First-principles data

W4RbCsO12 (F-43m, cubic); PET-MAD-S 1.6 (machine-learned potential) (remark: doubtful: the cell and its end members may not have kept one structure); energy of mixing from CsW2O6 and RbW2O6 in the Fd-3m structure: 0.131 meV/atom